Relaxed structures from a DFT study of the recoil ejection of O from the surface of initially bare W(110), then modified (added O: 10.6 per nm²)

They can include metastable forms, forms that only their symmetry keeps from distorting, and reference structures, such as a clean host or a free molecule. Many lattices were held, and may come from another functional. Learned potentials proposed many of the starting structures, and made any amorphous part.

A slab (9 O and 60 W atoms), relaxed in r2SCAN with the first 24 atoms held:
69
Lattice="10.4849 0 0 -3.8127 8.0879 0 0 0 24.1" pbc="T T F"
W 1.43 0.674 2
W 6.672 0.674 2
W -0.953 2.022 2
W 4.289 2.022 2
W 1.906 3.37 2
W 7.149 3.37 2
W -0.477 4.718 2
W 4.766 4.718 2
W -2.86 6.066 2
W 2.383 6.066 2
W 0 7.414 2
W 5.242 7.414 2
W 0 0 4.235
W 5.242 0 4.235
W 2.86 1.348 4.235
W 8.102 1.348 4.235
W 0.477 2.696 4.235
W 5.719 2.696 4.235
W -1.906 4.044 4.235
W 3.336 4.044 4.235
W 0.953 5.392 4.235
W 6.196 5.392 4.235
W -1.43 6.74 4.235
W 3.813 6.74 4.235
W 1.432 0.674 6.463
W 6.664 0.687 6.476
W 4.286 2.022 6.463
W 9.532 2.016 6.483
W 1.898 3.383 6.476
W 7.151 3.37 6.463
W -0.479 4.718 6.463
W 4.767 4.712 6.483
W 2.385 6.066 6.463
W 7.617 6.079 6.476
W 0.001 7.408 6.483
W 5.24 7.414 6.463
W -0.01 0.027 8.749
W 5.232 0.025 8.707
W 2.848 1.375 8.691
W 8.094 1.372 8.713
W 0.466 2.72 8.707
W 5.709 2.723 8.749
W -1.918 4.071 8.691
W 3.328 4.068 8.713
W 0.943 5.419 8.749
W 6.186 5.416 8.707
W -1.438 6.764 8.713
W 3.801 6.767 8.691
W 1.389 0.737 10.908
W 4.266 2.087 10.914
W 9.441 2.21 10.946
W 7.108 3.433 10.908
W -0.5 4.783 10.914
W 4.676 4.906 10.946
W 2.342 6.129 10.908
W 5.219 7.479 10.914
W -0.09 7.602 10.946
W 6.67 0.675 10.979
W 1.904 3.371 10.979
W 7.623 6.067 10.979
O 8.372 0.856 12.134
O 0.685 2.177 12.134
O 5.949 2.211 12.089
O 3.606 3.552 12.134
O 1.184 4.907 12.089
O 6.404 4.873 12.134
O -1.16 6.248 12.134
O -3.582 7.602 12.089
O 1.639 7.569 12.134
